Relaxed structures from a DFT study of these cases:
- C on O's site with added H near the interface of amorphous Al2O3 on amorphous InGaZnO4
- C on O's site near the interface of amorphous Al2O3 on amorphous InGaZnO4

They can include metastable forms and reference structures, such as a clean host or a free molecule. Learned potentials proposed many of the starting structures, and made any amorphous part.

A periodic cell (Al52CGa20HIn20O157Zn20, charge +2, net moment 1 μB), relaxed in r2SCAN:
271
Lattice="11 0 0 0 11 0 0 0 25.6374" pbc="T T T"
Ga 8.33 3.729 0.262
O 0.264 9.915 0.255
O 7.541 9.428 0.358
In 2.48 3.854 0.491
Zn 6.89 0.243 0.616
Zn 3.646 0.461 0.696
Ga 5.436 5.023 0.94
O 8.887 5.349 1.041
O 5.858 3.191 1.144
In 10.893 6.1 1.115
In 3.433 7.45 1.145
O 1.318 7.698 1.119
In 9.425 9.08 1.141
O 3.633 5.313 1.508
O 3.112 2.162 1.617
O 9.057 2.648 1.565
O 3.358 9.64 1.598
O 0.433 0.948 1.742
Zn 10.952 2.846 1.674
Zn 1.477 9.674 1.835
O 5.546 0.308 2.077
O 0.825 4.457 2.198
Ga 5.738 2.053 2.553
O 9.711 7.482 2.564
O 8.864 10.511 2.627
O 6.258 5.605 2.69
H 5.76 6.484 2.706
Zn 8.43 5.868 2.916
Ga 10.449 0.289 3.141
O 4.699 7.643 3.108
Ga 2.868 1.99 3.417
In 4.425 9.918 3.405
Zn 8.793 2.871 3.465
O 0.479 9.7 3.521
O 1.261 6.728 3.686
O 7.116 1.972 3.77
O 4.608 2.676 3.89
Zn 5.01 4.702 4.038
Ga 1.369 4.854 3.952
Ga 10.88 7.915 3.957
O 2.956 0.298 4.061
O 9.185 4.578 4.186
O 1.647 2.954 4.332
Zn 3.104 7.066 4.277
O 9.999 1.505 4.423
In 7.762 0.069 4.485
O 6.157 9.728 4.531
O 3.226 5.141 4.591
In 6.121 7.726 4.835
Zn 1.746 10.099 5.015
O 7.968 6.96 5.054
O 3.186 8.794 5.09
Ga 5.74 2.396 5.522
O 6.206 4.211 5.495
Zn 0.08 2.759 5.619
O 0.784 4.792 5.82
O 10.763 8.02 5.751
O 9.005 10.147 5.862
In 8.262 5.003 5.965
O 6.832 1.082 6.171
O 4.997 6.763 6.243
In 2.747 3.925 6.329
O 4.142 2.233 6.549
Zn 0.332 6.413 6.713
In 8.846 8.225 6.745
O 1.036 10.627 6.75
Zn 2.771 0.829 7.11
O 9.726 2.526 7.118
In 3.832 8.251 7.053
In 9.991 0.407 7.18
O 1.464 2.429 7.15
O 9.449 6.216 7.385
O 4.211 10.329 7.386
Zn 5.623 5.306 7.453
O 1.821 7.532 7.615
O 6.981 8.733 7.696
O 7.416 4.423 7.793
In 6.389 10.806 7.761
Ga 0.906 9.138 7.865
O 3.94 4.431 7.971
O 8.367 0.328 8.538
In 8.014 2.532 8.524
Ga 4.347 2.674 8.542
O 10.179 8.901 8.468
O 6.005 1.868 8.68
In 0.226 3.059 8.767
Zn 8.533 5.513 9.032
O 3.297 1.118 9.111
O 4.201 8.27 9.144
O 10.875 0.975 9.266
O 5.908 6.054 9.311
Ga 3.886 10.167 9.316
O 1.955 9.676 9.354
O 9.436 3.83 9.633
Zn 2.236 7.552 9.65
In 6.322 8.116 9.628
O 5.699 10.366 9.892
Zn 1.581 0.48 9.986
O 1.639 3.895 10.001
Ga 9.979 7.947 10.097
O 8.301 7.103 10.185
O 4.482 3.389 10.379
Ga 4.684 5.247 10.402
O 0.454 6.926 10.388
In 9.315 0.227 10.513
Zn 5.991 1.357 10.584
O 7.902 1.781 10.686
O 3.172 6.348 10.811
Ga 2.822 2.989 11.177
O 9.75 9.365 11.293
O 2.071 1.377 11.578
In 1.191 5.332 11.62
In 9.131 3.09 11.703
O 3.421 9.349 11.777
Zn 7.475 6.391 11.977
Ga 4.232 7.487 11.981
O 5.928 8.424 11.993
O 5.403 5.894 12.056
O 5.157 1.209 12.276
O 10.961 3.667 12.291
Zn 5.061 10.296 12.347
O 10.063 1.018 12.437
O 8.101 4.685 12.463
O 2.788 4.165 12.566
Ga 0.86 1.247 12.925
Ga 9.81 8.934 13.103
O 8.316 7.776 13.251
Ga 2.296 9.125 13.264
Zn 4.317 4.837 13.446
O 0.551 8.284 13.394
O 3.232 7.376 13.494
O 0.566 5.623 13.643
Ga 5.948 2.018 13.684
O 7.813 2.208 13.742
Ga 6.701 8.452 13.809
O 1.5 10.758 13.811
O 5.868 3.82 14.02
Al 0.041 4.005 14.092
Al 7.718 4.101 14.084
O 6.276 10.212 14.064
O 0.756 2.369 14.338
Al 0.642 7.007 14.639
O 9.515 10.008 14.563
In 9.313 1.122 14.784
O 9.4 3.832 14.859
O 7.436 5.609 15.065
O 3.094 9.267 15.073
O 5.711 7.629 15.233
O 4.103 5.71 15.318
Al 3.621 7.536 15.307
O 5.333 1.464 15.378
O 10.201 7.289 15.6
Al 1.904 10.472 15.551
O 1.961 6.794 15.744
Al 6.194 10.948 15.672
O 3.043 3.393 15.76
Al 5.794 5.732 15.836
O 0.663 4.258 15.992
Al 2.438 5.053 16.045
Al 8.646 6.526 16.029
Al 1.37 2.51 16.054
Al 9.813 9.03 16.055
O 7.839 0.336 16.221
O 2.22 0.996 16.276
O 8.163 8.284 16.321
O 0.466 9.704 16.334
Al 4.582 2.785 16.374
O 10.496 1.89 16.516
Al 9.786 3.596 16.675
O 5.712 4.136 16.775
O 5.526 9.777 16.796
Al 6.5 8.242 16.926
O 8.054 2.858 17.237
O 8.935 5.19 17.196
O 3.943 7.686 17.274
O 6.635 6.415 17.379
Al 7.257 4.38 17.606
O 2.73 10.2 17.73
Al 7.896 1.196 17.765
O 2.504 5.211 17.821
Al 4.175 9.331 17.829
O 4.268 1.962 17.894
O 1.53 2.594 18.034
Al 0.987 9.612 18.04
Al 2.622 1.07 18.11
Al 2.705 6.884 18.295
O 10.327 3.549 18.491
O 1.359 7.976 18.54
O 10.171 9.123 18.506
O 6.471 0.587 18.629
Al 10.875 1.812 18.626
Al 1.177 4.308 18.664
O 6.735 8.53 18.705
O 0.844 0.213 18.829
O 9.303 0.861 18.77
O 0.152 5.764 18.944
Al 7.211 6.823 19.137
Al 9.466 5.077 19.191
O 7.461 4.779 19.323
O 8.95 6.863 19.311
Al 10.695 7.471 19.256
Al 5.094 1.571 19.431
O 4.548 9.381 19.628
Al 9.493 10.33 19.625
Al 6.381 10.017 19.748
O 3.309 0.946 19.876
O 3.446 6.761 19.909
O 1.961 4.223 20.344
O 5.948 6.432 20.344
O 0.465 1.932 20.441
O 5.933 2.873 20.431
O 7.994 10.187 20.465
Al 0.987 0.206 20.704
Al 6.171 4.676 20.75
Al 4.835 7.801 20.694
O 5.562 0.406 20.854
O 9.756 4.727 20.923
O 2.104 9.745 20.878
Al 3.757 10.542 20.894
O 0.071 7.52 20.998
Al 2.953 5.521 21.061
O 10.45 10.381 21.069
Al 1.332 2.998 21.474
O 6.183 8.815 21.462
Al 6.596 1.712 21.753
O 4.402 4.722 21.775
Al 0.023 5.802 21.777
Al 1.637 8.163 21.768
O 1.776 6.283 22.131
O 3.653 8.069 22.056
Al 7.604 9.637 22.085
O 8.252 2.372 22.215
O 7.201 4.902 22.254
Al 8.887 4.176 22.363
O 1.021 0.472 22.526
O 2.707 2.471 22.554
O 0.428 3.971 22.605
O 3.857 10.898 22.714
Al 4.141 3.411 22.945
Al 10.613 10.256 22.854
O 7.043 0.146 22.953
O 9.044 9.095 22.979
O 5.58 2.381 23.076
O 9.776 5.94 23.087
Al 2.485 0.837 23.32
O 0.739 8.852 23.276
Al 5.378 10.913 23.627
Al 6.699 5.68 23.74
Al 9.302 7.485 23.731
Al 4.116 8.059 23.704
Al 8.689 1.667 23.82
O 7.583 7.172 24.149
O 10.021 0.523 24.164
O 9.337 3.492 24.179
O 5.083 6.512 24.171
O 5.409 9.204 24.185
Al 0.106 3.903 24.298
O 4.13 3.604 24.719
O 2.785 8.091 24.787
Al 5.784 2.628 24.944
O 6.781 4.357 24.896
O 2.185 0.497 24.988
Al 0.993 8.408 25.019
O 5.171 0.843 25.116
Al 6.584 8.291 25.133
O 7.519 1.847 25.157
O 0.976 5.131 25.193
O 10.22 7.685 25.237
O 0.628 2.569 25.346
Al 0.468 0.731 25.502
C 5.403 6.747 25.595

A periodic cell (Al52CGa20HIn20O157Zn20, charge +2, net moment 1 μB), relaxed in r2SCAN:
271
Lattice="11 0 0 0 11 0 0 0 25.6374" pbc="T T T"
Ga 8.412 3.634 0.226
O 0.17 9.932 0.205
In 2.552 3.922 0.446
O 7.389 9.153 0.363
Zn 3.467 0.606 0.66
Zn 6.561 10.836 0.75
O 9.035 5.256 0.925
In 10.962 6.093 1.034
O 5.68 2.983 1.127
Ga 5.619 4.858 1.088
O 3.882 5.431 1.114
In 3.405 7.56 1.101
O 1.325 7.752 1.089
In 9.352 8.984 1.102
O 9.142 2.626 1.613
O 0.373 0.911 1.73
O 2.999 2.22 1.662
Zn 0.059 2.864 1.691
O 3.252 9.948 1.68
Zn 1.386 9.819 1.796
O 0.981 4.509 2.098
H 6.054 8.167 2.247
O 5.753 0.229 2.425
O 9.721 7.394 2.519
C 5.047 7.832 2.526
O 8.768 10.469 2.531
Ga 5.826 2.053 2.634
O 6.559 5.209 2.599
Zn 8.454 5.695 2.792
Ga 10.334 0.262 3.106
Ga 2.875 2.037 3.487
Zn 8.903 2.878 3.514
O 0.39 9.683 3.478
In 4.264 10.013 3.542
O 1.35 6.73 3.659
O 4.993 7.126 3.672
O 7.211 2.063 3.815
O 4.638 2.643 3.923
Ga 1.443 4.862 3.906
Ga 10.899 7.855 3.891
Zn 5.234 4.931 4.01
O 1.502 2.977 4.207
O 9.337 4.591 4.221
O 2.871 0.408 4.325
In 7.524 10.995 4.307
O 10.027 1.397 4.517
O 3.32 5.025 4.53
Zn 3.119 6.963 4.534
O 5.947 9.709 4.722
Zn 1.574 10.06 5.026
O 3.076 8.791 5.053
O 7.992 6.945 5.246
Ga 5.755 2.48 5.533
In 6.217 7.847 5.451
Zn 0.16 2.908 5.633
O 6.228 4.295 5.568
O 10.813 8.031 5.686
O 8.826 10.058 5.676
O 0.944 4.893 5.837
In 8.37 4.985 6.004
O 6.821 1.101 6.103
In 2.852 4.036 6.398
O 4.756 6.747 6.388
O 4.194 2.325 6.604
In 9.825 0.55 6.7
Zn 0.404 6.478 6.746
O 0.877 10.699 6.731
In 8.962 8.223 6.752
Zn 2.794 0.898 7
O 9.756 2.663 7.039
O 1.536 2.5 7.13
In 3.658 8.334 7.1
O 4.154 10.383 7.344
O 9.569 6.209 7.444
Zn 5.658 5.293 7.476
O 6.926 8.691 7.547
O 1.712 7.691 7.696
In 6.423 10.833 7.681
O 7.47 4.449 7.832
Ga 0.809 9.332 7.981
O 3.978 4.463 8.101
O 8.463 0.381 8.352
In 8.069 2.547 8.531
O 10.103 8.923 8.535
Ga 4.392 2.679 8.602
O 6.055 1.876 8.689
In 0.271 3.061 8.761
O 3.342 1.136 9.125
Zn 8.616 5.51 9.057
O 4.165 8.354 9.167
O 10.951 1.053 9.332
O 5.897 6.107 9.296
Ga 3.911 10.247 9.286
O 1.938 9.761 9.408
In 6.298 8.143 9.589
O 9.482 3.816 9.652
Zn 2.196 7.663 9.726
O 5.791 10.352 9.765
Zn 1.638 0.576 10.048
O 1.666 3.908 10.025
Ga 9.949 7.931 10.143
O 8.272 7.106 10.178
Ga 4.647 5.274 10.339
In 9.401 0.188 10.394
O 4.516 3.407 10.434
O 0.441 6.949 10.44
Zn 6.075 1.277 10.572
O 7.976 1.706 10.637
O 3.161 6.384 10.795
Ga 2.853 3.033 11.222
O 9.728 9.367 11.312
In 1.18 5.337 11.634
O 2.168 1.406 11.659
In 9.16 3.026 11.713
O 3.415 9.362 11.79
O 5.407 5.907 12.019
Zn 7.46 6.359 11.954
Ga 4.24 7.497 11.969
O 5.918 8.453 11.992
O 5.219 1.18 12.252
O 10.984 3.639 12.305
O 10.083 0.991 12.44
O 8.129 4.659 12.441
Zn 5.016 10.293 12.443
O 2.783 4.213 12.604
Ga 0.869 1.259 12.922
Ga 9.8 8.946 13.127
O 8.319 7.759 13.248
Ga 2.283 9.112 13.262
Zn 4.353 4.864 13.42
O 0.542 8.282 13.405
O 3.24 7.371 13.484
O 0.519 5.628 13.648
Ga 5.971 2.015 13.667
O 7.837 2.201 13.725
Ga 6.705 8.436 13.796
O 1.5 10.753 13.799
O 5.886 3.817 13.999
Al 0.041 3.998 14.102
Al 7.736 4.1 14.068
O 6.274 10.193 14.079
O 0.735 2.35 14.36
Al 0.632 7.005 14.648
O 9.516 9.986 14.612
In 9.336 1.1 14.77
O 9.4 3.827 14.872
O 7.443 5.602 15.061
O 3.113 9.267 15.063
O 5.715 7.618 15.233
O 4.112 5.704 15.311
Al 3.629 7.531 15.295
O 5.335 1.458 15.355
Al 1.915 10.47 15.524
O 10.214 7.278 15.641
O 1.971 6.788 15.729
Al 6.195 10.942 15.674
O 3.046 3.384 15.753
Al 5.8 5.72 15.829
O 0.674 4.253 15.995
Al 2.45 5.048 16.032
Al 8.653 6.515 16.029
Al 1.379 2.503 16.055
Al 9.827 9.014 16.126
O 7.833 0.347 16.215
O 2.23 0.985 16.269
O 8.161 8.261 16.335
O 0.505 9.682 16.317
Al 4.586 2.776 16.356
O 10.497 1.881 16.534
Al 9.773 3.584 16.68
O 5.714 4.123 16.761
O 5.539 9.77 16.806
Al 6.497 8.221 16.924
O 8.927 5.182 17.208
O 8.047 2.859 17.257
O 3.951 7.68 17.276
O 6.62 6.391 17.391
Al 7.244 4.381 17.617
O 2.755 10.197 17.742
Al 7.887 1.195 17.759
O 2.511 5.207 17.81
Al 4.192 9.318 17.837
O 4.277 1.958 17.881
O 1.54 2.579 18.024
Al 1.024 9.594 18.014
Al 2.637 1.061 18.095
Al 2.725 6.872 18.302
O 10.157 9.096 18.418
O 10.334 3.541 18.485
O 1.371 7.963 18.545
O 6.466 0.587 18.639
Al 10.871 1.793 18.586
Al 1.181 4.298 18.637
O 9.3 0.843 18.747
O 6.722 8.508 18.71
O 0.836 0.185 18.804
O 0.154 5.748 18.945
Al 7.208 6.805 19.147
Al 9.464 5.064 19.188
Al 10.697 7.454 19.238
O 7.445 4.771 19.343
O 8.949 6.855 19.307
Al 5.083 1.56 19.424
O 4.558 9.37 19.643
Al 9.495 10.301 19.568
Al 6.381 10.004 19.741
O 3.333 0.929 19.861
O 3.48 6.739 19.913
O 1.975 4.212 20.314
O 0.455 1.907 20.403
O 5.904 2.871 20.445
O 5.97 6.429 20.394
O 8.002 10.179 20.428
Al 0.962 0.179 20.67
Al 4.852 7.798 20.718
Al 6.172 4.675 20.794
O 5.583 0.386 20.872
O 9.729 4.718 20.919
O 2.1 9.736 20.861
Al 3.747 10.527 20.897
O 0.077 7.505 20.978
O 10.441 10.325 21.02
Al 2.972 5.493 21.057
Al 1.326 2.978 21.422
O 6.211 8.814 21.479
Al 6.626 1.705 21.69
Al 0.057 5.763 21.736
Al 1.641 8.148 21.749
O 4.408 4.675 21.8
O 8.229 2.406 22.148
O 1.799 6.281 22.1
O 3.661 8.085 22.062
Al 7.637 9.656 22.057
Al 8.868 4.206 22.38
O 7.136 4.868 22.366
O 0.971 0.449 22.484
O 2.691 2.412 22.469
O 0.472 3.965 22.563
O 3.828 10.905 22.711
Al 10.592 10.244 22.82
Al 4.14 3.293 22.889
O 7.155 0.19 22.956
O 9.051 9.082 22.962
O 5.526 2.148 23.079
O 9.856 5.915 23.061
Al 2.425 0.814 23.277
O 0.73 8.838 23.251
Al 5.396 0.09 23.564
Al 8.591 1.615 23.735
Al 9.397 7.463 23.677
Al 4.152 8.162 23.707
Al 6.619 5.738 23.822
O 9.962 0.528 24.105
O 9.333 3.525 24.109
O 7.724 7.097 24.114
O 5.438 9.366 24.117
Al 0.11 3.922 24.254
O 5.311 6.899 24.335
O 4.108 3.436 24.645
O 2.823 8.237 24.803
Al 6.573 8.218 24.78
O 2.082 0.518 24.939
Al 5.727 2.532 25.011
Al 0.992 8.469 25.008
O 7.5 2.022 25.082
O 6.652 4.555 25.134
O 1.058 5.137 25.104
O 5.189 0.754 25.231
O 10.258 7.673 25.207
O 0.556 2.583 25.331
Al 0.355 0.76 25.462

A periodic cell (Al52CGa20HIn20O157Zn20, charge +3), relaxed in r2SCAN:
271
Lattice="11 0 0 0 11 0 0 0 25.6374" pbc="T T T"
Ga 8.307 3.839 0.301
O 7.433 9.277 0.328
O 0.257 9.917 0.286
In 2.384 3.735 0.384
Zn 6.793 0.102 0.612
Zn 3.572 0.386 0.731
Ga 5.308 4.81 0.825
O 3.587 5.295 1.039
In 3.499 7.446 0.987
O 5.813 3.057 1.142
In 10.922 6.118 1.095
O 1.385 7.677 1.067
In 9.365 9.059 1.097
O 8.885 5.414 1.169
O 3.079 2.125 1.611
O 8.998 2.692 1.554
O 0.37 1.005 1.711
Zn 10.896 2.889 1.668
O 3.373 9.641 1.747
Zn 1.483 9.581 1.844
H 6.287 7.78 1.967
O 5.577 0.243 2.152
O 0.838 4.471 2.175
C 5.411 7.176 2.244
O 5.901 5.804 2.371
Ga 5.739 1.99 2.59
O 9.808 7.543 2.562
O 8.836 10.499 2.585
Ga 10.426 0.286 3.088
Zn 8.593 5.991 3.062
Ga 2.88 2.022 3.424
Zn 8.788 2.907 3.454
O 4.948 7.595 3.495
O 0.501 9.746 3.526
In 4.441 9.971 3.549
O 1.324 6.75 3.674
O 7.116 2.007 3.798
O 4.618 2.737 3.863
Ga 1.372 4.866 3.933
Zn 5.075 4.83 3.982
Ga 10.96 7.952 3.96
O 2.999 0.378 4.195
O 9.296 4.557 4.231
O 1.617 2.965 4.307
O 9.953 1.478 4.397
Zn 3.13 7.044 4.408
In 7.83 0.131 4.513
O 3.25 5.12 4.53
O 6.177 9.847 4.679
O 8.027 6.912 4.947
Zn 1.736 10.144 5.025
O 3.177 8.814 5.094
In 6.293 7.91 5.303
O 6.258 4.286 5.403
Ga 5.794 2.463 5.49
Zn 0.081 2.77 5.593
O 0.84 4.812 5.821
O 10.844 8.017 5.756
O 9.057 10.143 5.865
In 8.301 4.995 5.972
O 6.938 1.208 6.219
In 2.784 3.912 6.299
O 4.923 6.75 6.291
O 4.21 2.252 6.533
Zn 0.375 6.402 6.74
In 8.981 8.239 6.772
O 1.053 10.63 6.775
Zn 2.822 0.845 7.072
O 1.494 2.423 7.13
O 9.755 2.547 7.104
In 3.764 8.251 7.092
In 10.028 0.432 7.182
O 9.47 6.221 7.388
O 4.234 10.324 7.362
Zn 5.615 5.311 7.477
O 6.959 8.661 7.482
O 1.805 7.538 7.666
In 6.41 10.824 7.693
O 7.406 4.42 7.771
Ga 0.923 9.166 7.912
O 3.943 4.422 7.964
O 8.387 0.293 8.517
In 8.019 2.518 8.498
O 10.195 8.905 8.504
Ga 4.375 2.679 8.554
O 6.018 1.853 8.704
In 0.247 3.073 8.753
Zn 8.524 5.507 9.034
O 3.336 1.103 9.1
O 4.212 8.283 9.156
O 10.898 0.983 9.252
O 5.924 6.061 9.318
Ga 3.929 10.183 9.306
O 1.984 9.687 9.379
O 9.437 3.833 9.612
In 6.333 8.124 9.586
Zn 2.236 7.584 9.712
O 5.793 10.315 9.791
Zn 1.61 0.506 9.979
O 1.638 3.913 10.004
Ga 9.981 7.948 10.14
O 8.289 7.131 10.155
O 4.484 3.408 10.38
Ga 4.696 5.259 10.419
O 0.456 6.933 10.419
In 9.344 0.221 10.507
Zn 6.044 1.292 10.584
O 7.935 1.773 10.659
O 3.189 6.359 10.825
Ga 2.827 3.013 11.179
O 9.752 9.366 11.321
O 2.089 1.397 11.575
In 1.188 5.336 11.645
In 9.138 3.09 11.696
O 3.435 9.355 11.785
Zn 7.473 6.403 11.988
Ga 4.255 7.494 11.996
O 5.938 8.434 12.012
O 5.419 5.898 12.068
O 5.193 1.185 12.261
O 10.968 3.659 12.3
O 10.075 1.013 12.42
Zn 5.035 10.289 12.447
O 8.118 4.695 12.458
O 2.788 4.176 12.577
Ga 0.864 1.258 12.913
Ga 9.814 8.951 13.142
O 8.328 7.777 13.264
Ga 2.292 9.114 13.261
O 0.55 8.284 13.411
Zn 4.321 4.84 13.455
O 3.233 7.374 13.495
Ga 5.963 2.015 13.675
O 7.829 2.208 13.728
O 0.544 5.627 13.658
Ga 6.713 8.447 13.826
O 1.511 10.762 13.786
O 5.877 3.817 14.006
Al 0.034 4.002 14.104
Al 7.724 4.107 14.078
O 6.278 10.206 14.087
O 0.729 2.351 14.35
O 9.521 10.011 14.612
Al 0.633 7.009 14.659
In 9.319 1.124 14.795
O 9.394 3.828 14.872
O 7.437 5.61 15.069
O 3.106 9.273 15.068
O 5.707 7.626 15.242
O 4.101 5.708 15.321
Al 3.619 7.536 15.31
O 5.327 1.465 15.365
Al 1.909 10.48 15.521
O 10.206 7.292 15.64
O 1.964 6.793 15.749
Al 6.189 10.953 15.686
O 3.038 3.39 15.758
Al 5.792 5.73 15.836
O 0.661 4.253 15.993
Al 2.434 5.051 16.05
Al 8.645 6.529 16.037
Al 1.369 2.506 16.058
Al 9.822 9.031 16.128
O 7.828 0.354 16.23
O 2.225 0.991 16.274
O 8.152 8.28 16.328
O 0.501 9.696 16.32
Al 4.58 2.785 16.366
O 10.497 1.89 16.538
Al 9.781 3.598 16.685
O 5.71 4.132 16.766
O 5.529 9.778 16.81
Al 6.491 8.232 16.93
O 8.934 5.193 17.21
O 8.05 2.869 17.257
O 3.94 7.685 17.283
O 6.624 6.402 17.389
Al 7.244 4.39 17.613
Al 7.883 1.208 17.771
O 2.491 5.206 17.828
Al 4.182 9.325 17.841
O 2.748 10.209 17.758
O 4.273 1.97 17.893
O 1.535 2.584 18.036
Al 1.016 9.608 18.02
Al 2.634 1.072 18.104
Al 2.708 6.876 18.306
O 10.152 9.114 18.424
O 10.335 3.553 18.498
O 1.357 7.971 18.545
O 6.46 0.596 18.647
Al 10.87 1.804 18.605
Al 1.179 4.294 18.68
O 6.709 8.515 18.713
O 0.825 0.192 18.823
O 9.294 0.864 18.764
O 0.161 5.753 19.007
Al 7.204 6.815 19.145
Al 9.454 5.075 19.19
Al 10.689 7.47 19.242
O 7.442 4.784 19.338
O 8.946 6.869 19.292
Al 5.084 1.572 19.437
O 4.549 9.38 19.648
Al 9.499 10.32 19.579
Al 6.376 10.013 19.743
O 3.327 0.945 19.875
O 3.464 6.737 19.915
O 0.457 1.915 20.425
O 1.967 4.197 20.36
O 5.964 6.435 20.389
O 8.001 10.173 20.425
O 5.923 2.881 20.454
Al 0.96 0.191 20.69
Al 4.842 7.8 20.706
Al 6.178 4.687 20.788
O 5.587 0.398 20.886
O 9.684 4.748 20.927
O 2.086 9.739 20.873
Al 3.731 10.532 20.891
O 0.051 7.538 20.989
O 10.432 10.356 21.044
Al 2.958 5.5 21.071
Al 1.302 2.975 21.477
O 6.202 8.816 21.48
Al 6.642 1.718 21.7
Al 0.011 5.794 21.716
O 4.405 4.696 21.814
Al 1.625 8.152 21.758
O 1.758 6.27 22.104
O 3.65 8.063 22.054
Al 7.637 9.649 22.051
O 8.246 2.409 22.22
Al 8.868 4.207 22.403
O 7.14 4.888 22.363
O 0.98 0.461 22.519
O 2.675 2.456 22.565
O 0.344 3.916 22.581
O 3.814 10.908 22.694
Al 10.593 10.254 22.836
O 7.158 0.188 22.948
Al 4.156 3.326 22.913
O 9.051 9.099 22.969
O 5.54 2.182 23.076
O 9.841 5.933 23.08
Al 2.439 0.818 23.319
O 0.712 8.837 23.269
Al 5.385 0.071 23.525
Al 9.403 7.491 23.694
Al 4.164 8.166 23.686
Al 8.564 1.561 23.792
Al 6.633 5.789 23.793
O 7.721 7.141 24.137
O 5.441 9.361 24.093
O 9.973 0.51 24.167
O 9.229 3.582 24.23
Al 0.011 3.936 24.271
O 5.307 6.9 24.376
O 4.173 3.5 24.688
O 2.827 8.24 24.766
Al 6.584 8.271 24.822
O 2.14 0.51 24.994
Al 5.711 2.465 25.001
Al 1.007 8.445 25.014
O 7.443 1.843 25.142
O 6.66 4.603 25.118
O 5.114 0.753 25.158
O 0.925 5.126 25.156
O 10.251 7.696 25.238
O 0.567 2.581 25.304
Al 0.414 0.736 25.501
